Computed values

bare Ru(0001), surface Ru atom (bonded to H and 9 Ru; level with the adsorbate-free surface's top heavy atom; one of 6 alike) beside reacted SiH3(NiPr2) (split into C6H14NSi (on Ru) and 3 × H (on Ru)), coverage 0.99 per nm² | RPBE ΔSCF on r2SCAN+rVV10 geometries (remark: its lab check passed, but had no case like this; other products may be lower) | Ru 3d5/2 core-level binding energy relative to EF (calibrated against one experimental peak) 279.69 eV | Ru 3d5/2 BE shift from the substrate signal -0.31 eV